DFT results

[MACE-MPA-0 (machine-learned potential)] CaYPd₄Ga₂ (space group P6̄m2) (remark: without LO-TO splitting): top zone-centre optical mode = 182 cm⁻¹
[rVV10] V₂Mo₂SSe₇ (space group P3m1): atomic volume = 20.8 A^3/atom
[PET-MAD-S 1.6 (machine-learned potential)] Ta₂Pd (space group P4/nmm): lowest zone-center optical phonon frequency (negative if imaginary) = 80.31 cm⁻¹
[AM05] VOsSb (space group F4̄3m) (remark: doubtful: the gap is so narrow that the bands may be crossed or inverted): calculated energy gap = 0.08 eV